[RPBE//rev-vdW-DF2] reaction 3 Rh(acac)3(g) + 4 SiH4(g) → Rh3Si4(s) + 9 CH3CCH(g) + 63/8 CH2CO(g) + 9/4 CO2(g) + 8 H2(g) + 45/8 H2O(g), acac: acetylacetonate (remark: this method missed its lab check, putting depositions too far uphill): ΔE_elec of reaction = 16.58 eV, thermodynamic driving force as ΔG of reaction at 200 °C, each gas at 1 bar = -5.34 eV, thermodynamic driving force as ΔG of reaction at 300 °C, each gas at 1 bar = -9.42 eV, thermodynamic driving force as ΔG of reaction at 400 °C, each gas at 1 bar = -13.48 eV
[DFT (LDA)] indium-doped wurtzite AlN (25% of cation sites), cell and ions relaxed to zero stress, single Al₃₆In₁₂N₄₈ SQS cell: longitudinal sound velocity v_33^D = 8.87 km/s
[rev-vdW-DF2//r2SCAN+rVV10] clean Si(001)-2×1, strained by +3.0% in its plane, reaction As (adatom) + Si (top layer) → As (top layer) + Si (adatom) (incorporation of an adatom), 2.51 nm² cell (remark: not checked against measurements; a bare dimer is flat rather than buckled in some state; on this stretched face a flat dimer may be lower): ΔE_inc (negative if favourable) = -0.26 eV
[DFT-r2SCAN] elemental silicon (Si), bismuth–nitrogen defect pair (Bi_Si–Nᵢ), charge +1, Cs symmetry, local vibrational mode: the 3rd highest of 3, mostly of atoms other than the defect's N: fraction of the mode's kinetic energy on a Si atom 1.75 Å from the defect's N atom = 0.42, fraction of the mode's kinetic energy on a Si atom 1.74 Å from the defect's N atom = 0.24, fraction of the mode's kinetic energy on a Si atom 1.73 Å from the defect's N atom = 0.14
[DFT-PBEsol] O_i at the (101̄2) twin boundary in WC-type TaN, one impurity atom per 0.69 nm² (remark: not checked against measurements): Δ(2γ_int) per solute atom in the Rice-Wang model, solute at its most stable site on either fracture surface (negative = embrittling) = -2.46 eV
[B2GP-PLYP-D3(BJ)//ωB97X-D3(BJ)] gas-phase dissociative ionization e⁻ + SeEtF → SeF⁺ + C2H5 + 2 e⁻ (remark: not checked against measurements): 0 K thermochemical limit for the reaction = 12.37 eV
[ωB97M-V/SMD//B3LYP-D4] the second transition state in the aqueous oxidation of the Si-H bond of Si(GeH3)(OH)2-H (a cluster model of SiGe) by H2O2, 3 further explicit waters, etchant at 1 mol/L, multistep oxidation; at this point: H-O forms, Si-H breaks, O-O breaks and H transfer: Si(central)–H(leaving) Wiberg index = 0.56, IAO charge on the central Si atom = 1.36 e, IAO charge on the leaving H = -0.19 e
[r2SCAN-D4/SMD//B3LYP-D4] hydrolysis of the Si-Si bond in SiH(SiH₃)₂-SiH₃ (a cluster model of silicon) in aqueous solution, +3 explicit H2O, pure H2O, direct, no adduct, not the lowest path found (remark: this method missed its lab check): maximum Gibbs energy rise from the reactants or any minimum to a later transition state at 25 °C = 138.1 kJ mol⁻¹
[r2SCAN+rVV10//rev-vdW-DF2] SiHI₃ adsorbate on the Co/Si-terminated CoSi(100) facet (remark: the same calculation in rev-vdW-DF2 missed its lab check; an adsorbate has partly split; some starts fell apart, so it may be short-lived; the slab's lower magnetic state isn't used): adsorption energy, with more negative values meaning stronger binding = -3.02 eV, E_form (ref. HI(g), SiH₄(g), H₂(g)) = -5.13 eV
[harmonic transition-state theory on optB88-vdW//rev-vdW-DF2] reaction Mo((CH3)3CN)* → Mo(CH3C(CH2)(CH3)N)* + H* on Mo/Si-terminated tetragonal MoSi2(110) (remark: the same calculation in rev-vdW-DF2 missed its lab check on barriers; the barrier may be too low, as DFT didn't follow the whole path): base-10 logarithm of the forward reaction rate constant in s⁻¹ at 200 °C = -0.3, base-10 logarithm of the forward reaction rate constant in s⁻¹ at 300 °C = 1.9, base-10 logarithm of the forward reaction rate constant in s⁻¹ at 400 °C = 3.5, log10 of the backward rate constant in site⁻¹ s⁻¹ at 300 °C and unit coverages = 3.9
[r2SCAN+rVV10] orthorhombic (Pca2_1) Hf₀.₅Zr₀.₅O₂(111) ferroelectric capacitor with Ru(0001) electrodes at zero bias, 6 cation planes thick, ordered alloy, hcp Ru strained to fit the film, abrupt single-domain model, polarization counted from cubic fluorite, with Ta in place of all the outermost cations and 1/2 O added for each outermost cation at its top interface (remark: not checked against measurements; such voltages were far off in lab checks, mostly with the wrong sign): built-in voltage (Φ_Bn,top − Φ_Bn,bottom)/q at D = 0 = -0.59 V
[DFT-r2SCAN] Cl at the coincidence interface of Rh(111) with N-terminated WC-type TaN(0001), substituting on the most compressed Rh site, one solute atom per 1.00 nm², matched at 16:13 surface cells, rotated by 13.9°, TaN strained by 1.5% and 1.5% (remark: not checked against measurements; an idealized interface, with no sites tried inside the TaN): ΔE_seg (bulk Rh substitutional reference, negative = exothermic segregation) = -0.43 eV
[TASK] oxygen vacancy with 2 adjacent Hf replaced by 2 La near the interface between amorphous HfO₂ and amorphous In₃GaZn₂O₈, at a depth of 0.1 Å in amorphous HfO₂ from interface 1 (remark: one site in one model; one charge is only metastable; the same calculation in HSE06 missed its lab check): Fermi level above the amorphous In₃GaZn₂O₈ VBM at which charge states +1 and 0 have equal formation energy = -0.17 eV
[TASK] vacant O site near the boundary between non-crystalline Al₂O₃ and non-crystalline InGa₃Zn₂O₈, 2.6 Å deep in the a-InGa₃Zn₂O₈ layer measured from interface 1, bonded to 1 Ga and 2 Zn (remark: one site in one model; one charge is only metastable; the glass itself may hold the carrier; includes a wider rearrangement of the stack; not converged with the cell's size; a lower structure may be missing; the same calculation in HSE06 missed its lab check): Fermi level above the amorphous InGa₃Zn₂O₈ VBM at which charge states +2 and +1 have equal formation energy = 2.93 eV
[r2SCAN-D4//ωB97X-D3(BJ)] reactant complex (RC) of the oxidative addition RhCl(CO)(g) + CH₃CH₂I(g) → Rh(C₂H₅)ClI(CO)(g), multiplicity = 3 (remark: not checked against measurements): enthalpy change from the free reactants at 298 K = -79.3 kJ mol⁻¹
[transition-state theory on r2SCAN+rVV10] amorphous HfO₂ surface with an OH density of 6.7 nm⁻², reaction O-H* + Hf(MeCp)2Me2 → O-Hf(MeCp)2Me* + CH4 (Hf(MeCp)2Me2 = dimethylbis(methylcyclopentadienyl)hafnium) at a full inhibitor layer of butanethiol (bound by BuSH + OH* → C4H9S* + H2O; 3.3 per nm²), surface cell area 1.19 nm², p = 10 Pa (remark: not checked against measurements; a surface atom is drawn up, over an unknown barrier; an unconfirmed saddle; one patch of a glass that a learned potential made; with estimated vibrations): log10 A (s⁻¹), reaction from the adsorbed state, 250 °C = 11.3, log10 of the rate constant from the adsorbed state in s⁻¹ at 250 °C = -9.7
[RPBE//PBE0-D3(BJ)] the gas-phase reaction Al(acac)Cl2 → Al(CH3C(O)CHC(CH2)O)Cl2 + H, acac: acetylacetonate (remark: not checked against measurements): molar reaction enthalpy at 298 K = 360.0 kJ mol⁻¹
[RPBE on rescaled r2SCAN geometries] Ir (space group Fm-3m), free-standing 1.09 nm thick (110) film, 8 atomic layers, with 9.5 H atoms/nm² adsorbed in an ordered layer on the top face, 300 K, current along [001] (remark: not checked against measurements; for the clean film: a lower magnetic state may have been missed; for the clean film: functionals differ widely on its moments): fraction of the adsorbate-free film's ballistic conductance along the same lattice direction = 0.756
[DFT-HSE06] β-trisilicon tetranitride (space group P6₃/m), iron dopant on a silicon site (Fe_Si), charge -1, spin 5/2, about Cs symmetry, nucleus: Si with 4 N at 1.68 to 1.74 Å, 3.07 Å from the atom with the most spin (remark: the isotropic part lacks core polarization): ²⁹Si principal hyperfine coupling constant (smallest in magnitude) = -0.55 MHz, middle principal silicon-29 HFC value by magnitude = -0.79 MHz, largest-magnitude principal value of the ²⁹Si hyperfine tensor = -2.18 MHz
[DFT-r2SCAN] cadmium(II) telluride (CdTe) (space group F4̄3m), 30° Shockley partials, Burgers vector 1/6⟨112⟩, line along ⟨110⟩, glide plane (111), core structure: shuffle set, without the glide set's core column, dipole array with cores 21 Å apart (remark: not checked against measurements): min. ΔV_Voronoi/V_bulk, Te core = -3.6 %, upper limit of the per-atom Voronoi volume change with respect to the perfect crystal, Te core = 16.8 %
[transition-state theory on r2SCAN+rVV10] amorphous SiO₂ surface with an OH density of 4.1 nm⁻², reaction Mo(CO)6 → Mo(CO)5* + CO at a full inhibitor layer of HCOOH (bound by HCOOH + OH* → CHO2* + H2O; 4.1 per nm²), less one molecule per cell,, surface cell area 1.45 nm², p = 10 Pa (remark: not checked against measurements; one patch of a glass that a learned potential made; the slab has a lower form; with estimated vibrations): log10 A (s⁻¹), reaction from the adsorbed state, 250 °C = 13.0, log10 of the rate constant from the adsorbed state in s⁻¹ at 250 °C = -4.8
[rev-vdW-DF2] C(C)CCHCHCH ring adsorbed on Al/Sc-terminated Al₃Sc(111): net atoms-in-molecules (AIM) charge of the adsorbate = -3.07 e, ΔΦ upon adsorption (1 adsorbate per 1.16 nm²) = -0.10 eV, maximum harmonic vibrational wavenumber of the adsorbate = 3126 cm⁻¹
[HSE06 ΔSCF on r2SCAN geometries] amorphous InGaZnO4 of low density (5.53 g/cm³), O atom (neighbours Ga at 1.96 Å (which has 5 O), Zn at 1.96 Å (4 O), In at 2.17 Å (5 O), In at 2.22 Å (5 O); 2.54 Å from the defect) at interstitial H (charge -1; as H on metal; nearest metals In at 1.9 Å, In at 2.0 Å, Zn at 2.2 Å, Ga at 3.2 Å and Zn at 3.3 Å) (remark: not checked against measurements; a learned potential made the glass; usually not the lowest form at this charge; without the cell's charged background, about 0.2 eV higher per unit of positive charge): O 1s core-level binding energy shift relative to the O average in the defect-free film = -0.10 eV
[r2SCAN+rVV10] B-doped monoclinic HfO₂ (P21/c) with B on 6.25% of cation sites and charge-compensating vacancies on 1.56% of O sites, cell and ions relaxed to zero stress, single Hf₃₀B₂O₆₃ SQS cell (remark: not checked against measurements): Hill-averaged bulk modulus = 212 GPa, isotropic aggregate shear modulus, (G_V + G_R)/2 = 97 GPa
[DD-r2SCAN] 4H-carborundum, boron dopant on a silicon site (B_Si), ground-state structure at each charge state q (remark: not checked against measurements): lowest eigenvalue of the elastic dipole tensor in charge state 0 (positive for lattice expansion) = -8.3 eV, second-largest principal component of the elastic dipole tensor for charge state 0 (positive if the defect expands the lattice) = -7.3 eV, largest principal value of the elastic dipole tensor in charge state 0 (positive for lattice expansion) = -1.7 eV
[DFT-PBEsol] tungsten silicide (WSi₂) (space group I4/mmm), O atoms randomly occupying interstitial sites, 5.8 for every 100 atomic sites of the perfect crystal: smallest nearest-neighbour separation between oxygen atoms = 2.23 Å, shortest O–W distance = 2.02 Å, shortest O–Si distance = 1.63 Å, smallest nearest-neighbour separation between tungsten atoms = 2.89 Å, shortest W–Si distance = 2.36 Å, smallest nearest-neighbour separation between silicon atoms = 2.31 Å
[PBEsol ΔSCF on r2SCAN+rVV10 geometries] pristine tungsten (110) substrate, C atom (bonded to 2 O, and to 2 W of the surface) of intact adsorbed CO2, θ = 0.88 nm⁻² (remark: its lab check passed, but had no case like this; at best metastable, as a reacted form is lower): C 1s binding energy (referenced to the Fermi level, calibrated to one measured line) = 285.94 eV
[CCSD(T)//PBE0-D3(BJ)] gas-phase reaction ZnCl(O2CH) → ZnHCl + CO2 (remark: not checked against measurements): ΔH‡ (298 K), one step = 155.4 kJ mol⁻¹
[ωB97X-D3(BJ)] gaseous RhMeF2⁻, doublet, anion of: difluoro(methyl)rhodium: charge on the Rh atom from Hirshfeld population analysis (HPA) = 0.17 e, methyl ligand charge (Hirshfeld) = -0.27 e, Hirshfeld charge per F atom = -0.45 e, spin population (Hirshfeld) of the rhodium atom = 0.92, Hirshfeld spin population of the methyl group = -0.03, unpaired spin population on each fluorine from Hirshfeld analysis = 0.05
[PBEsol + dilute-defect thermodynamics with r2SCAN vibrations] pentamolybdenum trisilicide (Mo₅Si₃) (space group I4/mcm), antisite–interstitial pair (Mo_Si + Si_i), lowest-energy structure identified (remark: not checked against measurements): log10 of the equilibrium defect concentration per lattice site at 400 °C in the stoichiometric crystal = -37.3, log10 c_eq (per lattice site) at 400 °C, Mo-rich by 0.2 at.% = -35.0, log10 c_eq (per lattice site) at 400 °C, Si-rich by 0.2 at.% = -39.7
[DFT-HSE06] Mo_S in free-standing monolayer 2H-MoS₂ under 2% biaxial compressive strain (remark: not checked against measurements): E^f[X⁰] with bcc Mo and α-S as reference states = 4.78 eV, energy of formation when neutral, molybdenum-rich environment = 3.34 eV, energy of formation when neutral, sulfur-rich environment = 7.66 eV
[ωB97M-V//ωB97X-D3(BJ)] gaseous TeH(vinyl), name: hydrido(vinyl)tellurium (remark: the ion is at best metastable): r_rms of the extra electron's orbital in the relaxed anion = 2.3 Å